{"formula": "tetragonal Cu2La4O", "sg": "I4/mmm, No. 139", "xc": "r²SCAN", "lattice constant a [Å]": 4.992, "lattice constant c [Å]": 14.36, "density [g/cm³]": 6.485, "mean distance to the nearest neighbour [Å]": 2.634, "shortest distance between two atoms [Å]": 2.496}
{"formula": "kesterite SnCu2BeSe4", "case": "Pb dopant on a Sn site, 1 in 4", "xc": "r²SCAN", "lattice constant a [Å]": 5.612, "lattice constant c [Å]": 11.06, "mean distance from the doped site to its 4 nearest neighbours [Å]": 2.689, "change in volume per atom [%]": 0.944}
{"formula": "Pd2Au4In3", "sg": "C2/c", "xc": "r²SCAN", "lattice constant a [Å]": 12.83, "lattice constant b [Å]": 9.779, "lattice constant c [Å]": 5.266, "density [g/cm³]": 13.60, "mean distance to the nearest neighbour [Å]": 2.786, "β of the conventional cell [°]": 96.33}
{"formula": "Ba5Ga5Si", "sg": "P-6m2", "case": "Ge substituting for Si, 1 in 4", "xc": "r²SCAN", "lattice constant a [Å]": 5.921, "lattice constant c [Å]": 10.86, "mean distance from the doped site to its 5 nearest neighbours [Å]": 3.462, "change in volume per atom [%]": 0.134}
{"formula": "tetragonal AgLuFr2Br6", "sg": "I4/mmm, No. 139", "case": "Cl dopant on a Br site, 1 in 18", "xc": "r²SCAN", "lattice constant a [Å]": 7.931, "lattice constant c [Å]": 11.15, "mean distance from the doped site to its 2 nearest neighbours [Å]": 2.692, "change in volume per atom [%]": -0.668}
{"formula": "triclinic Al3InP2As2", "sg": "P1, No. 1", "xc": "GGA-PBEsol", "lattice constant a [Å]": 4.008, "lattice constant b [Å]": 6.931, "lattice constant c [Å]": 6.949}
{"formula": "TiV2Se6", "case": "sheet", "xc": "GGA-PBEsol", "lattice constant a [Å]": 3.333, "lattice constant b [Å]": 17.33, "height between the outermost atoms [Å]": 3.184}
{"formula": "Li4NbFe3O12", "sg": "P2", "xc": "r²SCAN", "remark": "not the ground state", "lattice constant a [Å]": 4.817, "lattice constant b [Å]": 8.110, "lattice constant c [Å]": 4.865}